Simulation summary

[r²SCAN+rVV10] HgCd3S4 (P-43m): cell volume per atom = 25 Å3/atom
[a fit to the RPA's screening (on r²SCAN's bands)] boron monoselenide (R-3m, no. 166): inverse range of the dielectric screening = 1.30 Å⁻¹